Crystal & Space group & Case & Theory & Remark & Result \\
\hline
tantalum mononitride & P6̄2m & additional atom of palladium, on a N site, having kicked out the N atom & r²SCAN & - & Bader charge of Pd -0.92 e; magnetic moment of Pd 0 μB; relaxation volume 20.0 Å³; shortest Pd-N distance 2.13 Å; shortest Pd-Ta distance 2.32 Å \\
bare Pd(111) & - & surface Pd atom (bonded to H and 9 Pd; level with the adsorbate-free surface's top heavy atom; one of 3 alike) beside reacted SiHMe3 (split into C3H9Si (on Pd) and H (on Pd)), coverage 0.95 per nm² & r²SCAN on r²SCAN+rVV10 geometries & other products may be lower & Bader charge of Pd (ground state) 0.00 e; Bader charge of Pd (with the core hole, counting its charge) 0.19 e \\
Rh & Fm-3m & cleavage through a sheet of Pd on Rh sites in the (111) plane, 4.0 Pd per nm² or 1 per 4 primitive cells of the plane, neutral cell, cut between atomic planes 2.19 Å apart, with Pd in the crystal before cleaving & r²SCAN & r2SCAN probably overstates the clean faces' magnetism & Bader charge of Pd -0.07 e; shortest Pd-Rh distance 2.687 Å; expansion normal to the sheet 0.05 Å \\
interstitial Pd in a-SiN:H with 20 at.% H & - & q = +1, average of the lowest-energy sites of the cells & r²SCAN & the glass is a bond-switching model & Bader charge of Pd 0.40 e; net spin moment 1 μB \\